Calculated properties

Task: estimate the r2SCAN result for a (10-11)-oriented surface of trigonal Nb10Ge7 in P-31m.
Answer: work function 3.89 eV

Q: What does r2SCAN give for a (011)-oriented surface of orthorhombic YNbN2 in Pnma?
A: The surface energy is 1.93 J/m².

Task: estimate the r²SCAN+rVV10 result for monoclinic RuB26N27 in Cm.
Answer: bulk modulus 141 GPa

Task: estimate the r²SCAN+rVV10 result for the (121) surface of orthorhombic LaGaO3 in Pnma.
Answer: surface energy 1.50 J/m²

Task: estimate the r²SCAN+rVV10 result for rhombohedral La4PtSe3 in R-3m.
Answer: net moment 0.00 μB per atom

Task: estimate the r2SCAN result for the (010) surface of Co3Pb5Si in C2/m.
Answer: surface energy 0.59 J/m²

Q: What does learned potential, on a structure that it relaxed and DFT didn't give for a (0001)-oriented surface of trigonal TiVGaN in P-3m1?
A: The adsorption energy of CO by a learned potential, on a structure that it relaxed and DFT didn't is -2.61 eV.

Q: What does G0W0 from r²SCAN give for orthorhombic ZnP in Pbca?
A: The calculated band gap by G0W0 is 1.38 eV.